Ge1 Se1 (space group Amm2) by OFR2 → density of states N(E) averaged over approximately EF ± 0.4 eV 0.099 states/eV per atom
TiRh2Ni (space group P4/mmm), Fe substituting for Ni, 1 in 8 by r2SCAN (remark: doubtful) → density of states N(E) averaged over approximately EF ± 0.4 eV 0.762 states/eV per atom, spin polarization ratio near the Fermi energy 3.33 %, net spin magnetization integrated over the cell 0.425 Bohr magnetons, largest atomic spin magnetic moment 3.262 Bohr magnetons
Ca2 Cu1 P3 Pt7 (space group I-4m2), neutral P monovacancy (V_P) (5-fold site), 26-atom cell, from the pure elements by r2SCAN (remark: doubtful: the cell's symmetry or starting geometry may have kept it from a lower structure) → formation energy 3.33 eV
Cu3 Ni1 Si2 Sr2 (space group P3m1), neutral Si antisite on the Cu site (Si_Cu) (site 2 of 3), 32-atom cell, from the pure elements by r2SCAN+rVV10 (remark: doubtful: it includes the strain energy of another functional's geometry) → formation energy -0.37 eV
NbCoAl (space group Pnma), (010) surface, 5.8 Å film by HSE06 (remark: doubtful: it includes the strain energy of another functional's geometry) → surface energy 2.29 J/m^2
BaCaS2 (space group P63/mmc), (11-20) surface, 4.2 Å film by HSE06 → valence band maximum below the vacuum level 4.59 eV
O2 Sc1 (space group C2/m) by MACE-MPA-0 (machine-learned potential) → formation energy per atom -3.01 eV atom⁻¹
IrRh4 (space group I4/m), (110) surface, 8.5 Å film by EV93 → vacuum work function 4.02 eV
CuIn5 (space group I4/mcm), Fe substituting for Cu, 1 in 4 by HSE06 (remark: doubtful: it includes the strain energy of another functional's geometry) → substitution energy 0.52 eV
Co4 Ge3 Si1 V2 (space group Amm2) by PET-OMat-S (machine-learned potential) → volume per atom 13.4 Å^3/atom
(11-20) B2 Cr1 surface (space group R-3m), 4.3 Å film by HSE06 → vacuum work function 5.16 eV; vs experimental value: B2 Cr1 (P6/mmm): work function 3.18 eV (extrapolated to 0 K from linear high-temperature dependence)
(100) Ca1 Si4 Sr1 surface (space group I-4m2), 10.8 Å film by HSE03+SOC → computed energy band gap 0.00 eV
Bi2 S3 Sb2 Te3 (space group P2/m), freestanding sheet, 1 layer by r2SCAN+D3(BJ) → valence band maximum below the vacuum level 5.20 eV
(11-20) Ba1 Bi2 O6 surface (space group P-31m), 5.6 Å film by r2SCAN+D4 → surface energy 0.97 J/m^2
triclinic BiTaO4, Rh-for-Ta substitution (Rh_Ta) (site 1 of 2), 1 in 4 by r2SCAN-L → net spin magnetization integrated over the cell 2 Bohr magnetons, largest atomic spin magnetic moment 0.850 Bohr magnetons
hcp Al (space group P63/mmc), Pt at a substitutional site (Pt_Al), 1 in 36 by r2SCAN → substitution energy -1.82 eV
Bi2 Se2 Te1, freestanding sheet by BLYP (remark: doubtful) → E_vac − E_CBM 4.11 eV
Cd1 Ga3 V1 Zn2 (space group C2/m) by r2SCAN → bulk modulus 98 GPa
MgPtGa3 (space group I4mm) by PBEsol → volume per atom 17.5 Å^3/atom
Al1 Au1 Lu1 (space group P31m), Zn-for-Al substitution (Zn_Al), 1 in 9 by HSE06 → density of states N(E) averaged over approximately EF ± 0.4 eV 0.416 states/eV per atom
Mo1 Re1 S4 (space group Pm) by PET-OMat-S+D3(BJ) (machine-learned potential) (remark: without LO-TO splitting) → highest optical phonon frequency at Γ 427 1/cm
Ba2 Ca1 Te4 Y1 (space group P2/m), neutral Ca antisite on the Y site (Ca_Y), 32-atom cell, from the pure elements by r2SCAN → formation energy -0.73 eV
Hf6C5 (space group R-3m), Nb substituting for Hf (site 2 of 3), 1 in 18 by SevenNet-0 (machine-learned potential) (remark: doubtful: it relaxed to a cell whose proportions differ from the given one's by over 8%) → substitution energy 0.68 eV
C2 Mg1 Zr3 (space group P63/mmc), B-for-C substitution (B_C), 1 in 12 by r2SCAN → density of states N(E) averaged over approximately EF ± 0.4 eV 0.533 states/eV per atom
Ba2AgB2O6 (space group C2/m) by PBEsol → density of states N(E) averaged over approximately EF ± 0.4 eV 0.113 states/eV per atom
Ge1 Ni6 Sc4 Si1 (space group P-3m1) by PBEsol → volume per atom 13.6 Å^3/atom
(100) Ge1 Pt2 Si1 surface (space group Pmc21), 9.1 Å film by HSE06 → density of states N(E) averaged over approximately EF ± 0.2 eV 0.251 states/eV per atom
chalcopyrite AgAlS2, Pb-for-Al substitution (Pb_Al), 1 in 8 by MACE-MPA-0+D3(BJ) (machine-learned potential) → substitution energy 2.83 eV
(110) Cd2 S1 Se2 Zn1 surface (space group Cmc21), 18.6 Å film by HSE06 → surface energy 0.72 J/m^2
Ag1 Au9 In2 (space group P4/mmm), neutral Au monovacancy (V_Au) (site 4 of 4), 24-atom cell, from the pure elements by r2SCAN+SOC (remark: doubtful: it includes the strain energy of another functional's geometry) → formation energy 0.41 eV
HgP2 (space group P43212), (001) surface, 14.7 Å film by HSE06 → mean nearest-neighbour distance 2.282 angstrom, film thickness (nucleus to nucleus) 12.60 angstrom, shortest interatomic distance 2.172 angstrom
(100) Ba1 Pt2 Zn2 surface (space group I4/mmm), 10.8 Å film by PBEsol (remark: doubtful) → density of states N(E) averaged over approximately EF ± 0.2 eV 0.351 states/eV per atom